DFT (PBEsol) run on ScHf₂B₆ (P6/mmm, no. 191) finished: compression modulus = 242 GPa
DFT (r2SCAN) run on MgMoNi2C (P4/mmm) finished: compression modulus = 188 GPa
PET-OMat-S (machine-learned potential) run on CuAg (Pmmn, no. 59) finished: compression modulus = 109 GPa
PET-OMAD-S (machine-learned potential) run on V2TiSiC4 (P3m1) finished: compression modulus = 194 GPa
PET-OMAD-S (machine-learned potential) run on SrCaMgAsBi (Cmc2₁, no. 36) finished: compression modulus = 35 GPa
MACE-MPA-0 (machine-learned potential) run on ordered In₀.₇₅Al₀.₂₅Sb₀.₂₅As₀.₇₅ (Pm, no. 6) finished: compression modulus = 51 GPa
DFT-LDA run on tetragonal LaSeF finished: compression modulus = 99 GPa
SevenNet-0 (machine-learned potential) run on HfPtAl (P6₃/mmc, no. 194) finished: compression modulus = 158 GPa
DFT (PBEsol) run on SnPb₃O₆ (R3, no. 146) finished: compression modulus = 28 GPa
SevenNet-0 (machine-learned potential) run on AgPbCl3 (Pm) finished: compression modulus = 15 GPa
PET-OMat-S (machine-learned potential) run on GaAl₂As₂Sb (I-4m2, no. 119) finished: compression modulus = 57 GPa
SevenNet-0 (machine-learned potential) run on Li2PbF6 (P-31m) finished: compression modulus = 41 GPa
DFT (PBEsol) run on PtSn₃S₈ (R-3m, no. 166) finished: compression modulus = 43 GPa
hybrid DFT (HSE06) run on SrMgScPt₂ (I-4m2, no. 119) finished: compression modulus = 79 GPa
PET-OMat-S (machine-learned potential) run on RbBTiO₄ (F-43m, no. 216) finished: compression modulus = 117 GPa
MACE-MPA-0 (machine-learned potential) run on Ba₂SrRuO₆ (R-3, no. 148) (remark: not the ground state) finished: compression modulus = 96 GPa
PET-OMat-S (machine-learned potential) run on ZnHfN2 (R-3m) finished: compression modulus = 163 GPa
PET-OMAD-S (machine-learned potential) run on ordered Sn₀.₂₅Si₀.₂₅Ge₀.₅ (P-4m2, no. 115) finished: compression modulus = 60 GPa
DFT (PBEsol) run on Al₂S₂Se (I4₁md, no. 109) finished: compression modulus = 29 GPa
PET-MAD-S 1.6 (machine-learned potential) run on BaZn₂AgGe (I4mm, no. 107) finished: compression modulus = 53 GPa
DFT (PBEsol) run on IrCu3Ag2 (P-3m1) finished: compression modulus = 175 GPa
DFT (PBEsol) run on Ti₂Al₃ (C2/m, no. 12) finished: compression modulus = 113 GPa
DFT (PBEsol) run on Ca₃Cd₆BiSb₂ (C2/m, no. 12) finished: compression modulus = 49 GPa
MACE-MPA-0+D3(BJ) (machine-learned potential) run on ordered ZnSe₀.₅Te₀.₅ (P3m1, no. 156) finished: compression modulus = 54 GPa
PET-OMat-S (machine-learned potential) run on ordered MnAl₀.₅In₁.₅ (Fmmm, no. 69) finished: compression modulus = 73 GPa
PET-MAD-S 1.6 (machine-learned potential) run on CdCuAg₄ (C2/m, no. 12) finished: compression modulus = 87 GPa
DFT (PBEsol) run on Zr₂CuAl (Pmmm, no. 47) finished: compression modulus = 116 GPa
DFT (PBEsol) run on LiCd₂InSe₂S₂ (Fmm2, no. 42) finished: compression modulus = 44 GPa
PET-OMat-S (machine-learned potential) run on Ga₄Al₂N₃As₃ (P-4m2, no. 115) finished: compression modulus = 95 GPa
MACE-MPA-0 (machine-learned potential) run on Rb₂Li₂OBr₂ (I4/mmm, no. 139) finished: compression modulus = 17 GPa
DFT (PBEsol) run on NbAg₂Au₂ (Cm, no. 8) finished: compression modulus = 164 GPa
DFT (PBEsol) run on LaCoPt₂Al₂ (Cccm, no. 66) finished: compression modulus = 151 GPa